Calculated properties

(RPA+rSE)@PBEsol//r²SCAN+rVV10 run on partially F-substituted Si(100)-(2×1):Cl (one Cl per dimer atom, 3.4 Cl nm⁻² exchanged for F), reaction Cl(surface) + HF(g) → F(surface) + HCl(g), in-plane supercell area: 1.18 nm2 (remark: r2SCAN+rVV10 missed its lab check on metals) finished: average ΔE of reaction over the coverage range from zero to the present coverage = -0.25 eV
rev-vdW-DF2//r²SCAN+rVV10 run on 1L-MoS2 after S → F exchange of 11.5 S per nm², reaction S(surface) + HF(g) + 1/2 H2(g) → F(surface) + H2S(g), in-plane supercell area: 1.40 nm2 (remark: not checked against measurements) finished: average ΔE of reaction over the coverage range from zero to the present coverage = 1.58 eV, coverage-averaged reaction energy, 8.6 nm⁻² → this coverage = 1.54 eV
HSE06//r²SCAN+rVV10 run on rearranged configuration of a-Ta2O5 with surface OH after HF adsorption at 6.3 molecules/nm², reaction HF(g) → HF(surface, split or whole), in-plane supercell area: 1.27 nm2 (remark: not checked against measurements; a rebuilt layer, which a real surface needn't reach; one patch of a glass that a learned potential made) finished: average ΔE of reaction over the coverage range from zero to the present coverage = -1.04 eV, coverage-averaged reaction energy, 4.7 nm⁻² → this coverage = -1.00 eV
rev-vdW-DF2//r²SCAN+rVV10 run on N adsorbed on clean Cu(100), coverage 11.8 nm⁻², reaction 1/2 N2(g) → N(surface), in-plane supercell area: 1.01 nm2 (remark: r2SCAN+rVV10 missed its lab check; the slab may be too thin) finished: average ΔE of reaction over the coverage range from zero to the present coverage = 0.84 eV, coverage-averaged reaction energy, 7.9 nm⁻² → this coverage = 1.79 eV